We ran r²SCAN on NaNbN2 (space group R-3m) (+3% biaxial strain in the (0001) plane, other dimensions held) and found that its calculated direct band gap is 1.465 eV.